Computed values

aqueous [Ce(NO3)(H2O)8]³⁺ ion, tricapped trigonal prismatic, singlet, ligand bound by 1 O; ligand, in any protonation state: nitrate
functional: B3LYP-D4/C-PCM with 12 explicit outer waters
Ce–O(ligand) distance (mean): 2.449 Å
average Ce–OH₂ bond length: 2.457 Å
number of solute–outer water hydrogen bonds with the solute as donor: 14
nHB accepted from outer-shell waters: 3